CuPt-ordered GaAlAs2 (R3m) was studied in TASK, where its calculated E_g,dir^TASK − E_g,fund^TASK equals 0.00 eV.
orthorhombic germanium disulfide (Fdd2) was studied in TASK, where its calculated E_g,dir^TASK − E_g,fund^TASK equals 0.08 eV.